crystal  space group  system  theory  remark  result
zinc-blende AlP  F-43m  interstitial O, with the pure elements as reservoirs  rev-vdW-DF2 with HSE06 band edges  a lower state may be missing; not checked against measurements  formation energy with Fermi level in mid gap -1.93 eV; most stable charge with Fermi level in mid gap 0.00 e
bixbyite indium sesquioxide  Ia-3  aluminum at the indium position, Wyckoff site 8a, coordination number 6 with O ligands, mean distance 2.18 Å, each chemical potential equal to the energy per atom of the pure element  rev-vdW-DF2 with HSE06 band edges  not checked against measurements  formation energy with Fermi level in mid gap -3.22 eV; most stable charge with Fermi level in mid gap 0.00 e
tetragonal barium titanium oxide  -  nickel at the barium position, atoms exchanged with reservoirs of the pure elements  HSE06  the perfect host is probably unstable at 0 K; a hybrid suits this metal reservoir poorly; not checked against measurements  formation energy with Fermi level in mid gap 4.93 eV; most stable charge with Fermi level in mid gap 0.00 e; formation energy with Fermi level at valence band top (charge +1) 3.64 eV; formation energy with Fermi level at valence band top (charge 0) 4.93 eV; formation energy with Fermi level at valence band top (charge -1) 7.99 eV
hawleyite (cadmium(II) sulfide)  -  iron at the cadmium position, atoms exchanged with reservoirs of the pure elements  r2SCAN with HSE06 band edges  not checked against measurements  formation energy with Fermi level in mid gap 0.68 eV; most stable charge with Fermi level in mid gap 1 e
cristobalite-like germanium(IV) selenide  I-42d  arsenic at the germanium position, atoms exchanged with reservoirs of the pure elements  HSE06  not checked against measurements  formation energy with Fermi level in mid gap 1.66 eV; most stable charge with Fermi level in mid gap 0.00 e; formation energy with Fermi level at valence band top (charge +1) 0.45 eV; formation energy with Fermi level at valence band top (charge 0) 1.66 eV; formation energy with Fermi level at valence band top (charge -1) 2.91 eV
tungstenite (tungsten disulphide)  P63/mmc  hydrogen at the sulfur position, atoms exchanged with reservoirs of the pure elements  HSE06  not checked against measurements  formation energy with Fermi level in mid gap 2.95 eV; most stable charge with Fermi level in mid gap 0.00 e; formation energy with Fermi level at valence band top (charge +1) 2.71 eV; formation energy with Fermi level at valence band top (charge 0) 2.95 eV; formation energy with Fermi level at valence band top (charge -1) 3.91 eV
zinc-blende GeSi  F-43m  interstitial N, with the pure elements as reservoirs  r2SCAN with HSE06 band edges  a lower state may be missing; not checked against measurements  formation energy with Fermi level in mid gap 1.73 eV; most stable charge with Fermi level in mid gap 0.00 e
zinc blende aluminium arsenide  -  chlorine at an interstitial site, atoms exchanged with reservoirs of the pure elements  r2SCAN with HSE06 band edges  a lower state may be missing; not checked against measurements  formation energy with Fermi level in mid gap 1.42 eV; most stable charge with Fermi level in mid gap 1 e
2H-molybdenum(IV) sulfide  -  fluorine at an interstitial site, atoms exchanged with reservoirs of the pure elements  r2SCAN+rVV10 with HSE06 band edges  a lower state may be missing; not checked against measurements  formation energy with Fermi level in mid gap -0.88 eV; most stable charge with Fermi level in mid gap -1 e
HfSiO4  I41/amd  S on O's site, with the pure elements as reservoirs  HSE06  not checked against measurements  formation energy with Fermi level in mid gap 5.58 eV; most stable charge with Fermi level in mid gap 0.00 e; formation energy with Fermi level at valence band top (charge +4) -0.69 eV; formation energy with Fermi level at valence band top (charge +2) 2.04 eV; formation energy with Fermi level at valence band top (charge 0) 5.58 eV; formation energy with Fermi level at valence band top (charge -2) 17.81 eV
ZrO2  Pca21  Re on Zr's site, with the pure elements as reservoirs  rev-vdW-DF2 with HSE06 band edges  not checked against measurements  formation energy with Fermi level in mid gap 7.35 eV; most stable charge with Fermi level in mid gap 1 e
anosovite-type tritantalum pentanitride  -  magnesium at an interstitial site, atoms exchanged with reservoirs of the pure elements  r2SCAN with HSE06 band edges  a lower state may be missing; not checked against measurements  formation energy with Fermi level in mid gap -2.46 eV; most stable charge with Fermi level in mid gap 2 e
lead zirconate titanate 50/50  R3m  sodium at an interstitial site, atoms exchanged with reservoirs of the pure elements  rev-vdW-DF2 with HSE06 band edges  a lower state may be missing; not checked against measurements  formation energy with Fermi level in mid gap 0.59 eV; most stable charge with Fermi level in mid gap 1 e
zinc blende indium(III) phosphide  F-43m  fluorine at an interstitial site, atoms exchanged with reservoirs of the pure elements  HSE06  a lower state may be missing; not checked against measurements  formation energy with Fermi level in mid gap -2.12 eV; most stable charge with Fermi level in mid gap -1 e; formation energy with Fermi level at valence band top (charge +1) -2.04 eV; formation energy with Fermi level at valence band top (charge -1) -1.42 eV
B-tantalum(V) oxide  -  phosphorus at the tantalum position, atoms exchanged with reservoirs of the pure elements  rev-vdW-DF2 with HSE06 band edges  not checked against measurements  formation energy with Fermi level in mid gap 4.19 eV; most stable charge with Fermi level in mid gap 0.00 e
orthorhombic germanium monoselenide  -  lithium at the germanium position, atoms exchanged with reservoirs of the pure elements  HSE06  not checked against measurements  formation energy with Fermi level in mid gap -1.73 eV; most stable charge with Fermi level in mid gap -1 e; formation energy with Fermi level at valence band top (charge -1) -1.05 eV
diamond-cubic germanium  Fd-3m  substitutional chlorine impurity, atoms exchanged with reservoirs of the pure elements  HSE06  an unsure finite-size correction; not checked against measurements  formation energy with Fermi level in mid gap 2.51 eV; most stable charge with Fermi level in mid gap 0.00 e; formation energy with Fermi level at valence band top (charge +1) 2.22 eV; formation energy with Fermi level at valence band top (charge 0) 2.51 eV
cubic gallium(III) phosphide  -  tantalum at an interstitial site, atoms exchanged with reservoirs of the pure elements  r2SCAN with HSE06 band edges  a lower state may be missing; not checked against measurements  formation energy with Fermi level in mid gap 4.24 eV; most stable charge with Fermi level in mid gap 1 e
alpha-germanium monotelluride  -  chlorine at an interstitial site, atoms exchanged with reservoirs of the pure elements  rev-vdW-DF2 with HSE06 band edges  a lower state may be missing; the guest may have taken a host atom's site; not checked against measurements  formation energy with Fermi level in mid gap 0.43 eV; most stable charge with Fermi level in mid gap -1 e
wurtzite InN  P63mc  O on N's site, with the pure elements as reservoirs  HSE06  an unsure finite-size correction; not checked against measurements  formation energy with Fermi level in mid gap -3.83 eV; most stable charge with Fermi level in mid gap 1 e; formation energy with Fermi level at valence band top (charge +1) -4.17 eV
2H-molybdenum(IV) telluride  -  chlorine at an interstitial site, atoms exchanged with reservoirs of the pure elements  r2SCAN+rVV10 with HSE06 band edges  a lower state may be missing; not converged with the cell's size; not checked against measurements  formation energy with Fermi level in mid gap 1.05 eV; most stable charge with Fermi level in mid gap -1 e
rhombohedral perovskite lanthanum aluminum oxide  -  chlorine at the oxygen position, atoms exchanged with reservoirs of the pure elements  HSE06  not checked against measurements  formation energy with Fermi level in mid gap 4.24 eV; most stable charge with Fermi level in mid gap 1 e; formation energy with Fermi level at valence band top (charge +1) 1.53 eV
zinc-blende GaAs  F-43m  Si on Ga's site, with the pure elements as reservoirs  rev-vdW-DF2 with HSE06 band edges  not checked against measurements  formation energy with Fermi level in mid gap 0.84 eV; most stable charge with Fermi level in mid gap 1 e
zinc blende carborundum  -  titanium at the carbon position, atoms exchanged with reservoirs of the pure elements  rev-vdW-DF2 with HSE06 band edges  not checked against measurements  formation energy with Fermi level in mid gap 5.62 eV; most stable charge with Fermi level in mid gap 2 e
tetragonal PbTiO3  P4mm  Ga on Ti's site, with the pure elements as reservoirs  r2SCAN with HSE06 band edges  not checked against measurements  formation energy with Fermi level in mid gap 4.39 eV; most stable charge with Fermi level in mid gap -1 e
YAG (yttrium aluminum garnet)  Ia-3d  silicon at the aluminum position, 24d site, coordinated by 4 O at 1.77 Å on average, elemental reservoirs  r2SCAN with HSE06 band edges  not checked against measurements  formation energy with Fermi level in mid gap -0.04 eV; most stable charge with Fermi level in mid gap 1 e
fluorite calcium difluoride  -  zinc at an interstitial site, atoms exchanged with reservoirs of the pure elements  HSE06  a lower state may be missing; not checked against measurements  formation energy with Fermi level in mid gap 2.15 eV; most stable charge with Fermi level in mid gap 2 e; formation energy with Fermi level at valence band top (charge +2) -7.29 eV; formation energy with Fermi level at valence band top (charge 0) 5.04 eV; formation energy with Fermi level at valence band top (charge -2) 22.45 eV
baddeleyite-type hafnium dioxide  -  molybdenum at the hafnium position, atoms exchanged with reservoirs of the pure elements  HSE06  a hybrid suits this metal reservoir poorly; not checked against measurements  formation energy with Fermi level in mid gap 5.70 eV; most stable charge with Fermi level in mid gap 0.00 e; formation energy with Fermi level at valence band top (charge +2) 1.14 eV; formation energy with Fermi level at valence band top (charge +1) 3.11 eV; formation energy with Fermi level at valence band top (charge 0) 5.70 eV; formation energy with Fermi level at valence band top (charge -1) 9.66 eV
zinc blende ZnSe  F-43m  arsenic at an interstitial site, atoms exchanged with reservoirs of the pure elements  rev-vdW-DF2 with HSE06 band edges  a lower state may be missing; not checked against measurements  formation energy with Fermi level in mid gap 3.25 eV; most stable charge with Fermi level in mid gap 1 e
GeAsSe  Pnna  hydrogen at the selenium position, atoms exchanged with reservoirs of the pure elements  HSE06  not checked against measurements  formation energy with Fermi level in mid gap 1.93 eV; most stable charge with Fermi level in mid gap 0.00 e; formation energy with Fermi level at valence band top (charge +1) 0.82 eV; formation energy with Fermi level at valence band top (charge 0) 1.93 eV; formation energy with Fermi level at valence band top (charge -1) 3.24 eV
GeSi3  P-4m2  Mn on Ge's site, an ordered alloy, with the pure elements as reservoirs  r2SCAN with HSE06 band edges  not checked against measurements  formation energy with Fermi level in mid gap 1.86 eV; most stable charge with Fermi level in mid gap 0.00 e
ZB indium(III) arsenide  -  magnesium at the indium position, atoms exchanged with reservoirs of the pure elements  HSE06  not checked against measurements  formation energy with Fermi level in mid gap 0.12 eV; most stable charge with Fermi level in mid gap -1 e; formation energy with Fermi level at valence band top (charge -1) 0.34 eV